Within DFT-HSE06, Pd2P4SO11 (P2) (remark: doubtful: the cell and its end members may not have kept one structure) is found to have an energy relative to the composition-weighted average of PdP2O6 and PdP2S6 in their Pmna forms of 53.6 meV/atom.